Calculated properties

r2SCAN+D3(BJ)-ATM predicts that the (10-11) face of AlB2-type VB2 (3.9 Å thick layer) has a D(E) averaged from about 0.2 eV below to about 0.2 eV above E_F of 0.321 states/eV per atom.
As measured, undoped PtS2 (P-3m1) has a band gap of 0.95 eV (layer-type structure). HSE06+D3(BJ) gives a substitutional Pd impurity at the Pt site in 1T-PtS2 (Pd doping level: 11.1%) (remark: doubtful: it relaxed to a cell whose proportions differ from the given one's by over 8%) a calculated largest E_g near the Fermi energy of 0.390 eV and a calculated HOMO-LUMO gap of 0.390 eV.
DFT (PBEsol) gives neutral antisite Pd on the Sb sublattice in Hf3Zr3PdSb2 in No. 157 (cell size N_atoms = 27) a D(E) averaged from about 0.4 eV below to about 0.4 eV above E_F of 0.905 states/eV per atom.
LDA+U predicts that the (001) face of LiFeSn2O6 in No. 15 (11.0 Å thick layer) (remark: not the ground state) has a magnetic moment of 0.5 μB per atom.
HSEsol predicts that the (110) face of IrRhZnSi in No. 216 (4.2 Å thick layer) (remark: doubtful) has a D(E) averaged from about 0.2 eV below to about 0.2 eV above E_F of 0.374 states/eV per atom.
hybrid DFT (HSE06) predicts that neutral antisite Ta on the Ir sublattice in TaIr in No. 123 (cell size N_atoms = 32) has a D(E) averaged from about 0.4 eV below to about 0.4 eV above E_F of 0.512 states/eV per atom.
hybrid DFT (HSE06) gives a substitutional Ag impurity at the Pt site (next to 8 Al, 1 Cu, 4 Ni and 1 Pt) in Pt2Ni3CuAl6 in No. 8 (substitution level 1/6) a D(E) averaged from about 0.4 eV below to about 0.4 eV above E_F of 0.208 states/eV per atom.
DFT (r2SCAN) predicts that a neutral W vacancy in UWB4 in No. 65 (cell size N_atoms = 24) has a D(E) averaged from about 0.4 eV below to about 0.4 eV above E_F of 0.545 states/eV per atom, a spin polarization P close to the Fermi level of 34.27 % and a largest on-site spin moment of 1.528 μ_B.
DFT (PBEsol) gives a substitutional Ti impurity at the Al site in chalcopyrite AgAlSe2 (substitution level 1/10) an energy of substitution of 0.3 eV.
DFT (PBEsol) predicts that the (110) face of Cs2RbFeF6 in No. 225 (9.7 Å thick layer) has an ionization potential of 5.1 eV.
DFT (PBEsol) gives a neutral N vacancy (site 4 of 6) in Mg3Y2Si3N8 in No. 6 (32-atom simulation cell, with respect to the elemental phases) an E_f of 3.1 eV.
DFT (PBEsol) gives neutral antisite Al on the As sublattice (site 7 of 7) in In3Al5PAs7 in No. 8 (cell size N_atoms = 48) (remark: doubtful: the moment doesn't fit the electron count, so bands are partly filled on this k-mesh) a total magnetic moment per cell of 1.555 μ_B and a largest on-site spin moment of 0.258 μ_B.